Al4PAsSb2 (Cm), on the lattice of Ga4PAsSb2 | DFT-PBEsol | mean distance to the nearest neighbour: 2.461 Å | mean distance from the Al site to its 4 nearest neighbours: 2.528 Å